DFT results

Co2IrPd (P4/mmm) by DFT (r2SCAN) (remark: metallic, and in good metals electrons carry most of the heat) → bulk modulus divided by modulus of rigidity 2.12, P-wave velocity V$_P$ 5.18 km s⁻¹, v$_t$ 2.79 km s⁻¹, mean sound velocity v$_m$ 3.11 km s⁻¹, Debye temperature θ$_D$ 393 K, lower limit of lattice thermal conductivity 1.1 W m⁻¹ K⁻¹
C$_6$H$_6$LaNO$_8$S (No. 2) by r2SCAN+rVV10 → bulk modulus divided by modulus of rigidity 2.22, P-wave velocity V$_P$ 4.85 km s⁻¹, v$_t$ 2.58 km s⁻¹, mean sound velocity v$_m$ 2.88 km s⁻¹, Debye temperature θ$_D$ 390 K, lower limit of lattice thermal conductivity 1.2 W m⁻¹ K⁻¹
IrBiAs (iridium bismuth arsenide) (No. 14) by DFT (r2SCAN) → bulk modulus divided by modulus of rigidity 1.63, P-wave velocity V$_P$ 4.37 km s⁻¹, v$_t$ 2.54 km s⁻¹, mean sound velocity v$_m$ 2.82 km s⁻¹, Debye temperature θ$_D$ 303 K, lower limit of lattice thermal conductivity 0.69 W m⁻¹ K⁻¹
SrSc4Si5O17 (P21/m) by DFT (r2SCAN) → bulk modulus divided by modulus of rigidity 2.02, P-wave velocity V$_P$ 8.01 km s⁻¹, v$_t$ 4.38 km s⁻¹, mean sound velocity v$_m$ 4.88 km s⁻¹, Debye temperature θ$_D$ 638 K, lower limit of lattice thermal conductivity 1.8 W m⁻¹ K⁻¹